First-principles data

With r2SCAN, we obtain for Cu2Ni2Sr3As4 in P-3m1 an enthalpy of formation of -0.79 eV/atom.
With r2SCAN, we obtain for GaZn2Cu in Pmmn an enthalpy of formation of -0.01 eV/atom.
Calculations on Cu2AgSe2 in C2/c with r2SCAN yield an enthalpy of formation of -0.08 eV/atom.
Calculations on PrSBr in P21/c with r2SCAN+rVV10 yield an enthalpy of formation of -2.32 eV/atom.
With r2SCAN+U, we obtain for MnHgTeO6 in P312 an enthalpy of formation of -1.27 eV/atom.
With r2SCAN+U+rVV10, we obtain for FePbRbBr5 in C2/c an enthalpy of formation of -1.16 eV/atom.
With r2SCAN, we obtain for InCr4GeN2 in P-6m2 an enthalpy of formation of -0.35 eV/atom.
Calculations on FrCaP in P4/nmm with r2SCAN+rVV10 yield an enthalpy of formation of -0.97 eV/atom.
Calculations on RaNaPO4 in P3m1 with r2SCAN yield an enthalpy of formation of -2.81 eV/atom.
With r2SCAN, we obtain for PdIrLa4 in P2_1/m an enthalpy of formation of -0.61 eV/atom.
With r2SCAN, we obtain for Ag3Cu8Y in R3m an enthalpy of formation of -0.06 eV/atom.
Calculations on Bi2Sn2Au3 in C2/m with r2SCAN+rVV10 yield an enthalpy of formation of -0.05 eV/atom.